Calculations on Ge replacing Bi in Au$_{3}$Bi$_{4}$La$_{3}$ (I$\bar{4}$3d) (substitution level 1/16) with DFT-r2SCAN yield a length of lattice vector a of 10.37 Å, a mean dopant-site bond length (CN = 3) of 2.660 Å and a per-atom volume change ΔV/V$_{0}$ of -0.791 %.
Calculations on Au$_{2}$ScSi (Cmcm) with optPBE-vdW yield a N(E) within ~0.2 eV of E$_{F}$ of 0.412 states/eV per atom.
With r2SCAN+D3(BJ), we obtain for PdF5 (C2/c) a N(E) within ~0.4 eV of E$_{F}$ of 0.845 states/eV per atom.
With DFT-PBEsol, we obtain for NNbZr (110) (P4/nmm) (9.3 Å thin film) a N(E) within ~0.2 eV of E$_{F}$ of 0.609 states/eV per atom.